* rutile GeO2, chromium at the germanium position (Cr_Ge), total magnetic moment 2 μB for q = 0 and 3 μB for q = -1: DFT (r2SCAN) (remark: such energies were too low in their lab check) photon energy of vertical emission on electron capture at charge 0, if radiative 0.60 eV, vertical defect-to-conduction-band transition energy, initial charge -1 2.14 eV, Eem for hole capture at q = -1 (vertical, if radiative) 0.37 eV, E_abs for hole photoemission to the valence band from q = 0 (vertical) 1.91 eV
* amorphous 1:3:6 indium-gallium-zinc oxide, O atom (bonded to 2 Ga and 2 Zn; 3.47 Å from the defect) at an O vacancy holding one H (charge +1; as H on metal; the missing O was bonded to 1 Ga and 3 Zn; nearest metals Zn at 1.8 Å, Zn at 1.8 Å, Zn at 2.7 Å, Zn at 2.9 Å and Ga at 2.9 Å): DFT (r2SCAN) (remark: not checked against measurements; a learned potential made the glass; includes a lasting rearrangement of the glass; without the cell's charged background, about 0.2 eV higher per unit of positive charge; with the core hole its sign may differ) O 1s binding energy shift in the initial-state approximation, relative to the O mean in the pristine film 0.58 eV, initial-state O 1s core-level binding energy shift relative to the same atom in the defect-free structure -0.14 eV
* ferroelectric LiNbO3, iridium at the lithium position (Ir_Li): hybrid DFT (HSE06) shortest Ir–O separation, defect charge +6 1.80 Å, magnitude of the Ir displacement from its lattice site for defect charge +6 0.22 Å, shortest Ir–O separation, defect charge +5 1.88 Å, magnitude of the Ir displacement from its lattice site for defect charge +5 0.22 Å, shortest Ir–O separation, defect charge +4 1.87 Å, magnitude of the Ir displacement from its lattice site for defect charge +4 0.23 Å
* Zn2SnO4 [P4122], interstitial Pd: DFT (r2SCAN) shortest Pd–O separation, defect charge +4 2.02 Å, shortest Pd–O separation, defect charge +3 2.05 Å, shortest Pd–O separation, defect charge +1 2.00 Å, shortest Pd–O separation, defect charge 0 2.00 Å